Simulation summary

At the PBE level, 2H-GaCuO2 shows a lattice constant a of 3.017 Å and a c of 11.54 Å.